RPBE run on S at the bcc Mo Σ13 (431)[-111] symmetric tilt boundary, one impurity atom per 1.01 nm² (remark: the same calculation in r2SCAN missed its lab check) finished: E_seg,min (from a bulk Mo substitutional site, negative if bound) = -1.83 eV